crystal & symmetry & case & functional & surface energy per unit area [J m-2] \\
\hline
trigonal GaAlN2 (11-20) surface & #156 & 9.5 Å thick & DFT-PBE & 1.90 \\
orthorhombic Ga2Al3P2As3 (100) surface & #44 & 6.0 Å thick & PET-OMat-S (machine-learned potential) & 0.75 \\